Simulation summary

With HSE06, we obtain for a neutral As vacancy (site 1 of 3) in In6GaP4As3 in Cm (28-atom cell, from the pure elements) (remark: doubtful: it includes the strain energy of another functional's geometry) an E_form of 3.2 eV.

Calculations on a neutral missing tin atom (site 3 of 3) in Sn3Si4 in #12 (42-site supercell, μ_Sn at the Sn-rich limit) with PET-OMat-S (machine-learned potential) yield an E_form of 3.2 eV.

With PBEsol, we obtain for a neutral missing silver atom (next to 2 Ag, 2 Au and 8 Pd) in Pd4Au2Ag in #1 (28-atom cell, chemical potentials of the pure elements) an E_form of 1.6 eV.

Calculations on neutral lithium at an interstitial site in SrCaSiO4 (calcium strontium orthosilicate) in #11 (28-atom cell, chemical potentials of the pure elements) with r2SCAN yield an E_form of 1.6 eV.

Calculations on a neutral Zn-on-Ti antisite (site 2 of 4) in Ti9ZnIn2 in P4/mmm (24-atom cell, from the pure elements) with r2SCAN+D3(BJ)-ATM yield an E_form of 0.1 eV.

With r2SCAN+rVV10, we obtain for a neutral B vacancy (site 2 of 2) in CaCr2B6 in Immm (27-atom cell, from the pure elements) (remark: doubtful: it includes the strain energy of another functional's geometry) an E_form of 2.5 eV.

With r2SCAN, we obtain for neutral niobium on the titanium site (site 3 of 3) in NbTi3O8 in #25 (24-atom cell, chemical potentials of the pure elements) an E_form of 2.3 eV.

Calculations on neutral oxygen at an interstitial site in Ru2CuAl3 in #123 (24-atom cell, chemical potentials of the pure elements) with SevenNet-0 (machine-learned potential) yield an E_form of -1.2 eV.

Calculations on a neutral missing copper atom in a sheet of CuAlTe2 (copper aluminum ditelluride) (36-atom cell, chemical potentials of the pure elements) with LDA (remark: doubtful: it includes the strain energy of another functional's geometry) yield an E_form of 0.2 eV.

Calculations on neutral tantalum on the titanium site (site 2 of 2) in Ti2Nb3Ta2C7 in #8 (42-atom cell, chemical potentials of the pure elements) with r2SCAN+SOC (remark: doubtful: it includes the strain energy of another functional's geometry) yield an E_form of 0.7 eV.

With AM05, we obtain for a neutral Na interstitial in NaBiZr2O6 in C2/m (30-atom cell, from the pure elements) (remark: doubtful: it includes the strain energy of another functional's geometry) an E_form of 0.4 eV.

With PBEsol, we obtain for neutral sulfur on the cadmium site in CdZn3S2Se2 in #6 (32-atom cell, chemical potentials of the pure elements) an E_form of 3.1 eV.

Calculations on neutral aluminum on the titanium site in TiNbCo4Al2 in #115 (32-atom cell, chemical potentials of the pure elements) with r2SCAN+rVV10 yield an E_form of -0.2 eV.

With SCAN+rVV10, we obtain for a neutral N interstitial in CsCdN3O6 in R3 (33-atom cell, from the pure elements) (remark: doubtful: it includes the strain energy of another functional's geometry) an E_form of 2.2 eV.

Calculations on a neutral Cl vacancy in RbMnCl3 in Pm-3m (40-atom cell, from the pure elements) with LDA (remark: doubtful: it includes the strain energy of another functional's geometry) yield an E_form of 3.8 eV.

With PBEsol, we obtain for a neutral missing palladium atom in BaCa3Pd in #107 (25-atom cell, chemical potentials of the pure elements) an E_form of 1.5 eV.

With r2SCAN+SOC, we obtain for neutral palladium on the zirconium site in ZrPdSi in #62 (24-atom cell, chemical potentials of the pure elements) an E_form of 2.3 eV.

With SevenNet-l3i5 (machine-learned potential), we obtain for a neutral missing magnesium atom in MgY2HfO6 in #14 (40-atom cell, chemical potentials of the pure elements) an E_form of 8.4 eV.

Calculations on a neutral missing arsenic atom in Ba2MnZn2As2O2 in #139 (36-atom cell, chemical potentials of the pure elements) with HSE06 (remark: doubtful: it includes the strain energy of another functional's geometry) yield an E_form of 2.8 eV.

With r2SCAN, we obtain for a neutral Ge vacancy (site 7 of 10) in Ge5Si2 in Cm (42-atom cell, Ge-rich) (remark: doubtful) an E_form of 3.0 eV.

With MACE-MPA-0 (machine-learned potential), we obtain for neutral arsenic on the selenium site (next to 3 As and 3 Bi) in a sheet of BiAsSe3 (45-atom cell, chemical potentials of the pure elements) an E_form of 0.6 eV.

With PBEsol, we obtain for a neutral missing gallium atom in Mg5In2Ga in #12 (32-atom cell, chemical potentials of the pure elements) (remark: doubtful) an E_form of 1.4 eV.

With rMS-RPBEl, we obtain for a neutral missing selenium atom (site 1 of 3) in ZnGaAlSe3Te in #1 (35-atom cell, chemical potentials of the pure elements) (remark: doubtful: it includes the strain energy of another functional's geometry) an E_form of 2.5 eV.

With PBEsol, we obtain for a neutral missing nitrogen atom in Sc8CN3S3 in #166 (30-atom cell, chemical potentials of the pure elements) an E_form of 4.4 eV.

Calculations on a neutral missing ruthenium atom (next to 4 Al, 1 Ta and 3 Ti) in TiTa2Ru6Al3 in #164 (36-atom cell, chemical potentials of the pure elements) with MACE-MPA-0 (machine-learned potential) yield an E_form of 2.7 eV.

With PBEsol, we obtain for a neutral O vacancy (site 1 of 8) in CdZnGeO4 in Cm (28-atom cell, from the pure elements) an E_form of 3.7 eV.

With MS-PBEl, we obtain for a neutral missing rhodium atom in TiRh2Al8 in #71 (33-atom cell, chemical potentials of the pure elements) (remark: doubtful: it includes the strain energy of another functional's geometry) an E_form of 3.7 eV.

Calculations on a neutral Ir vacancy (next to 5 Ir and 7 Rh) in Ir2Rh3 in P-1 (30-atom cell, Rh-rich) with r2SCAN+SOC (remark: doubtful: it includes the strain energy of another functional's geometry) yield an E_form of 1.7 eV.

With r2SCAN, we obtain for a neutral missing zinc atom (site 2 of 4) in Ta3MoZn8 in #156 (36-atom cell, chemical potentials of the pure elements) an E_form of 2.1 eV.

With r2SCAN, we obtain for a neutral missing potassium atom in KAuO2 (potassium aurate) in #63 (48-atom cell, chemical potentials of the pure elements) an E_form of 4.1 eV.

With r2SCAN, we obtain for a neutral S vacancy (site 4 of 4) in Bi5S7 in C2/m (36-atom cell, Bi-rich) (remark: doubtful) an E_form of -0.1 eV.

With HSE06, we obtain for a neutral Al vacancy in AgCu2Al in P4mm (32-atom cell, from the pure elements) (remark: doubtful: it includes the strain energy of another functional's geometry) an E_form of 1.2 eV.